Simulation summary

| Formula | Symmetry | System | Functional | Formation energy [eV] |
|---|---|---|---|---|
| Ti₆CoSb₂ | P6̄2m | V_Sb×, relative to the pure elements, supercell of 27 atoms | DFT-PBEsol | 3.96 |